Simulation summary

r2SCAN+rVV10 predicts that Lu2Ir (space group Pnma) has a bulk modulus of 91 GPa.

DFT (r2SCAN) gives the (110) surface of PrNi5B2 (space group P4/mmm) (remark: on the Ni side of (110), C next to Ni, H to Ni and Pr) an energy of CH4's fragments side by side in r2SCAN of -0.52 eV.

DFT (r2SCAN) gives Ru2P (space group Pnma) a largest atomic moment of 0.70 μB, a magnetisation of 0.28 T, a size of the spin polarisation at Fermi level of 36 % and a lead of parallel spins over the best other order of 5.9 meV per magnetic atom.

DFT (r2SCAN) predicts that a (10-17)-oriented surface of O3-NaVO2 has a surface energy of 1.11 J/m2.

In the lab, B2O3 (α, hexagonal, P3121) shows a band gap of 9.0 eV. hybrid DFT (HSE06) gives B2O3 (space group R-3c) a computed band gap of 8.35 eV.

DFT (r2SCAN) gives Zn35MnO36 (space group P3m1) a volume of 11.8 Å³/atom.

DD-r2SCANH predicts that RbErTe2 (space group R-3m) (remark: 4f levels left out) has an excess of the least direct gap over the band gap by DD-r2SCANH of 0.97 eV.

hybrid DFT (HSE06) predicts that Hf24SnGe7O64 (space group P-42m) has a computed band gap with spin-orbit coupling of 6.15 eV.

DFT (r2SCAN) gives KV8O14 (space group Pmc2_1) a shear modulus of 85 GPa and a Young's modulus of 214 GPa.

DFT (r2SCAN) gives a (110)-oriented surface of NbPt8 (space group I4/mmm) a surface energy of 1.86 J/m2.

DFT (r2SCAN) predicts that a (21-30)-oriented surface of SrZn7O8 (space group P3m1) has a surface energy of 0.74 J/m2.

DFT (r2SCAN) predicts that K2MgMoO2(PO4)2 (space group P1) has a formation energy of -2.51 eV/atom.

r2SCAN+rVV10 predicts that a (310)-oriented surface of Mo7SF48 (space group Im-3m) has a surface energy of 0.03 J/m2.

the study of a defect in HSE06 (with r2SCAN's lattice and size correction) gives interstitial H in HgCdSeS (space group R3m) a formation energy of interstitial H⁺ at the valence-band top, from H2 gas, by HSE06 of 0.22 eV.

DFT (r2SCAN) predicts that Zr2SnC MAX phase (space group P63/mmc) has a surface energy of the lowest termination of the easiest face of 1.31 J/m² and a work function of the lowest termination of the easiest face of 5.15 eV.

DFT (r2SCAN) gives BaMg9Ag2 (space group I41/amd) a formation energy of -0.14 eV/atom.